{"compound": "Cu2HgGeS2Se2", "space_group": "P1", "method": "MACE-MPA-0 (machine-learned potential)", "volume [Å³ per atom]": 22.3}
{"compound": "PdAg3 (10-10) surface", "space_group": "P63/mmc", "system": "film thickness 9.8 Å", "method": "HSE06", "work function [eV]": 4.40}
{"compound": "YVO4", "space_group": "I41/amd", "lab value": "band gap 3.7 eV (host lattice of activated phosphor)", "method": "HSE06", "computed maximum bandgap in the neighbourhood of the Fermi energy [eV]": 4.565, "computed HOMO-LUMO energy gap ΔE_HL [eV]": 4.565}
{"compound": "Pa3As4", "space_group": "I-43d", "system": "Sb_As, 1 in every 16 substituted", "method": "r2SCAN+D4+SOC", "mean density of states in a window of roughly ±0.4 eV centred on E_F [states/eV per atom]": 1.816}
{"compound": "strontium tungsten oxide (010) surface", "space_group": "P2/c", "system": "film thickness 11.6 Å", "method": "r2SCAN", "electron affinity χ [eV]": 2.89}
{"compound": "Ba2Pt", "system": "(11-20) slab, around 9 Å in thickness", "method": "HSE06", "remark": "doubtful: this k-mesh is coarse for a metal", "work function [eV]": 2.31}
{"compound": "BaIrAl2In2", "space_group": "Pmc21", "method": "HISS", "volume [Å³ per atom]": 23.2}
{"compound": "Cu2TiF6", "space_group": "P-31m", "method": "HSE06", "median photon energy hν for optical transitions [eV]": 8.473}
{"compound": "Cs4PdPtTe4", "space_group": "C2/m", "method": "BLYP", "CBM effective mass [m_e]": 0.66}
{"compound": "Cu3V2O8", "space_group": "P-1", "system": "Zr substituting for V, 1 in 4", "method": "r2SCAN", "max. atomic spin moment m_s [Bohr magnetons]": 0.687}
{"compound": "CdHg2SeTe2", "space_group": "Cm", "system": "Cd_i×, supercell size: 36 atoms", "method": "LDA", "remark": "doubtful", "total spin magnetic moment of the cell [Bohr magnetons]": 0.000}
{"compound": "ScNbCo2Sb2", "space_group": "Pmn21", "system": "(100) surface, 10.5 Å film", "method": "SOGGA", "remark": "doubtful: it includes the strain energy of another functional's geometry", "γ_surf [J m⁻²]": 2.04}